* MgCd4SeTe4 (space group Cm, no. 8), P on the Te site (P_Te) (site 3 of 4), 1 of 12 replaced: r2SCAN substitution energy 2.05 eV
* wolframite-type InVO4, Ag on the In site (Ag_In), 1 of 4 replaced: r2SCAN+rVV10 substitution energy 5.60 eV